Simulation summary

* Ru3Si (space group P4/mmm): DFT-r2SCAN formation energy -0.25 eV per atom
* PbNdO (space group P4/nmm): vdW-DF-cx formation energy -2.12 eV per atom
* Ba3MoO6 (space group P21/c): r2SCANh formation energy -2.77 eV per atom
* AgSn3Te4 (space group P2/c): r2SCAN+rVV10 formation energy -0.23 eV per atom
* Ag2CuSbSe4 (space group I-4): r2SCAN+rVV10 formation energy -0.15 eV per atom
* NdCrO4 (space group I4_1/amd): DFT-r2SCAN formation energy -2.79 eV per atom
* ErRhGa (space group Pnma): DFT-r2SCAN formation energy -0.98 eV per atom
* Ba2Zr5O9 (space group P4/mmm): DFT-r2SCAN formation energy -3.22 eV per atom
* CeB4 (space group P4/mbm): DFT-r2SCAN formation energy -0.67 eV per atom
* LiMnO(AsO4) (space group P-1): r2SCAN+U+rVV10 formation energy -1.78 eV per atom
* Sr2CuSi (space group R3m): DFT-r2SCAN formation energy -0.35 eV per atom
* NbWS4 (space group Pmmn): rev-vdW-DF2 formation energy -1.01 eV per atom